Simulation summary

1. Ge dangling bond with two Ge and one O back bonds near the Ge(001)/Al$_2$O$_3$ interface, 0.3 Å into the Ge from interface 2, the lower (001) face of Ge against Al2O3, total charge 0, reaction: Ge-H + HF → Ge-F + H2: HSE06 + transition-state theory with a kT/h prefactor (remark: one path at one site in one model; the reactants have a lower arrangement; not checked against measurements) base-10 logarithm of the zero-point-corrected forward rate in s⁻¹ at 125 °C -3.4, base-10 logarithm of the zero-point-corrected forward rate in s⁻¹ at 400 °C 3.5